Calculated properties

formula & case & functional & remark & thermochemical threshold energy at 0 K [eV] \\
\hline
gas-phase dissociative ionization e⁻ + SiMe2(SiH3) → SiMe(SiH3) + CH3⁺ + 2 e⁻ & - & CCSD(T)//ωB97X-D3(BJ) & not checked against measurements & 12.61 \\
gas-phase dissociative electron attachment e⁻ + SiMe2I2 → SiMeI2 + CH3⁻ & - & r2SCAN-D4//ωB97X-D3(BJ) & not checked against measurements & 3.57 \\
formation of the NiF$_{2}$⁺/F⁻ ion pair in electron collisions with free NiF$_{3}$ molecules & - & PBE0-D3(BJ)//ωB97X-D3(BJ) & not checked against measurements & 10.69 \\
gas-phase dissociative ionization e⁻ + SnH3(iPr) → SnH2(iPr)⁺ + H + 2 e⁻ & - & PBE0-D3(BJ)//ωB97X-D3(BJ) & not checked against measurements & 9.99 \\
gas-phase dissociative ionization e⁻ + SiMe3(NH2) → SiMe3 + NH2⁺ + 2 e⁻ & - & r2SCAN-D4//ωB97X-D3(BJ) & not checked against measurements & 15.42 \\
the gas-phase ion-pair formation e⁻ + BMe2(OMe) → BMe2⁺ + OCH3⁻ + e⁻ & - & PBE0-D3(BJ)//ωB97X-D3(BJ) & not checked against measurements & 10.29 \\
polar dissociation of an isolated TaCl$_{4}$(OCH$_{2}$CF$_{3}$) molecule to TaCl$_{4}$⁺ and OCH$_{2}$CF$_{3}$⁻ by electron impact & - & ωB97M-V//ωB97X-D3(BJ) & not checked against measurements & 8.72 \\
formation of the OsOF$_{2}$⁺/F⁻ ion pair in electron collisions with free OsOF$_{3}$ molecules & - & B2GP-PLYP-D3(BJ)//ωB97X-D3(BJ) & not checked against measurements & 10.06 \\
gas-phase ion-pair formation e⁻ + SnMeEt → SnMe⁺ + C2H5⁻ + e⁻ & - & ωB97M-V//ωB97X-D3(BJ) & not checked against measurements & 9.12 \\
gas-phase electron-impact dissociative ionization Al(SiH$_{3}$) + e⁻ → Al⁺ + SiH$_{3}$ + 2e⁻ & - & B2GP-PLYP-D3(BJ)//ωB97X-D3(BJ) & not checked against measurements & 8.26 \\
the gas-phase ion-pair formation e⁻ + PH2Et → PHEt⁺ (rearranged) + H⁻ + e⁻ & - & r2SCAN-D4//ωB97X-D3(BJ) & not checked against measurements & 10.62 \\
the gas-phase dissociative ionization e⁻ + Nb(NH2)4 → Nb(NH2)3 + NH2⁺ + 2 e⁻ & - & ωB97M-V//ωB97X-D3(BJ) & not checked against measurements & 15.08 \\
gas-phase dissociative ionization e⁻ + Me2NNH2 → CH3NNH2⁺ + CH3 + 2 e⁻ & parent molecule: 1,1-dimethylhydrazine & r2SCAN-D4//ωB97X-D3(BJ) & - & 9.43 \\
gas-phase dissociative electron attachment e⁻ + Cu(acac)(NH3) → Cu(NH3) + acac⁻ & acac: acetylacetonato & r2SCAN-D4//ωB97X-D3(BJ) & not checked against measurements & 1.36 \\
gas-phase ion-pair formation e⁻ + SiEt(NMe2) → SiEt⁺ + NMe2⁻ + e⁻ & - & PBE0-D3(BJ)//ωB97X-D3(BJ) & not checked against measurements & 10.25 \\
gas-phase electron-impact dissociative ionization SbO(OH)$_{2}$ + e⁻ → OH⁺ + SbO(OH) + 2e⁻ & - & CCSD(T)//ωB97X-D3(BJ) & not checked against measurements & 14.69 \\
Zn(SiH$_{3}$)⁺ + SiH$_{3}$ + 2e⁻ channel in electron ionization of gas-phase Zn(SiH$_{3}$)$_{2}$ & - & r2SCAN-D4//ωB97X-D3(BJ) & not checked against measurements & 9.73 \\
gas-phase dissociative electron attachment e⁻ + Si(vinyl) → Si⁻ + C2H3 & - & r2SCAN-D4//ωB97X-D3(BJ) & not checked against measurements & 1.84 \\
W(CO)$_{3}$(NH$_{3}$)⁺ + CO + 2e⁻ channel in electron ionization of gas-phase W(CO)$_{4}$(NH$_{3}$) & - & B2GP-PLYP-D3(BJ)//ωB97X-D3(BJ) & not checked against measurements & 9.29 \\
gas-phase dissociative ionization e⁻ + Ge(NMe2)4 → Ge(NMe2)3 + NMe2⁺ + 2 e⁻ & - & B2GP-PLYP-D3(BJ)//ωB97X-D3(BJ) & not checked against measurements; a ground state's spin is unsure; the ion is taken intact, though it has a lower isomer & 11.97 \\
gas-phase dissociative electron attachment e⁻ + SnCl3(SMe) → SnCl3 + SMe⁻ & - & B2GP-PLYP-D3(BJ)//ωB97X-D3(BJ) & not checked against measurements & 1.02 \\
formation of the HfCl$_{2}$(OH)⁺/Cl⁻ ion pair in electron collisions with free HfCl$_{3}$(OH) molecules & - & ωB97M-V//ωB97X-D3(BJ) & not checked against measurements & 9.03 \\
gas-phase dissociative ionization e⁻ + GaMe3(NH3) → GaMe3 + NH3⁺ + 2 e⁻ & - & CCSD(T)//ωB97X-D3(BJ) & not checked against measurements & 10.83 \\
the gas-phase dissociative electron attachment e⁻ + SnH3(NH2) → SnH2(NH2)⁻ + H & - & ωB97M-V//ωB97X-D3(BJ) & not checked against measurements & 1.31 \\
the gas-phase dissociative ionization e⁻ + BMeI → BMe + I⁺ + 2 e⁻ & - & B2GP-PLYP-D3(BJ)//ωB97X-D3(BJ) & not checked against measurements & 12.80 \\
gas-phase DEA reaction TaClBr$_{4}$ + e⁻ → TaBr$_{4}$ + Cl⁻ & - & B2GP-PLYP-D3(BJ)//ωB97X-D3(BJ) & not checked against measurements & 0.15 \\
the gas-phase ion-pair formation e⁻ + BMe2(NCO) → BMe2⁺ + NCO⁻ + e⁻ & - & CCSD(T)//ωB97X-D3(BJ) & not checked against measurements & 8.35 \\
gas-phase dissociative ionization e⁻ + CF2=CFCH=CH2 → CF2CFCHCH + H⁺ + 2 e⁻ & parent molecule: 1,1,2-trifluoro-1,3-butadiene & r2SCAN-D4//ωB97X-D3(BJ) & - & 18.21 \\
gas-phase electron-impact dissociative ionization CO(OH)$_{2}$ + e⁻ → OH⁺ + HOCO + 2e⁻ & parent molecule: carbonic acid & B2GP-PLYP-D3(BJ)//ωB97X-D3(BJ) & this method's mean absolute error is over its lab check's limit & 17.63 \\
gas-phase ion-pair formation e⁻ + AlPhCl2 → AlPhCl⁺ + Cl⁻ + e⁻ & - & CCSD(T)//ωB97X-D3(BJ) & not checked against measurements & 8.43 \\
the gas-phase dissociative electron attachment e⁻ + TiFCl3 → TiFCl2 + Cl⁻ & - & B2GP-PLYP-D3(BJ)//ωB97X-D3(BJ) & not checked against measurements & 0.47 \\
S atom elimination from MoSCl$_{4}$ upon gas-phase electron capture to leave the MoCl$_{4}$⁻ anion & - & CCSD(T)//ωB97X-D3(BJ) & not checked against measurements; a large triples correction & 0.10 \\